First-principles data

CdHgSe2 (R3m) was studied in Stillinger-Weber (force field), where its elastic Debye temperature equals 205.4 K.
Within PBEsol, Li2RhGa (F-43m) is found to have a formation energy of -0.46 eV per atom.
WMoS3Se (P3m1) (-4.5% biaxial strain in the (0001) plane) was studied in SevenNet-l3i5+D3(BJ) (machine-learned potential), where its volume equals 16.8 Å³ per atom.
GaB2N3 (C2/m) was studied in r2SCAN+rVV10, where its electron effective mass equals 0.60 electron masses.